| Formula | Symmetry | Theory | Result |
|---|---|---|---|
| BaSnBi2 | Cmcm | DFT (r2SCAN) | distance from Ba to its farthest first-shell neighbor 4.353 Å |
| ordered Ti2IrSi1.5Ge0.5 | Imma | PET-OMat-S (machine-learned potential) | polycrystalline transverse sound velocity 3.495 km s⁻¹; θD^el 468.6 K |
| PbBeZn2S4 | P3m1 | GLLB-SC | hole effective mass mh* harmonically averaged over directions 0.600 m_e |
| BaMgAg2Ta2O8 | P-3 | SevenNet-0 (machine-learned potential) | volume per atom 15 A^3/atom |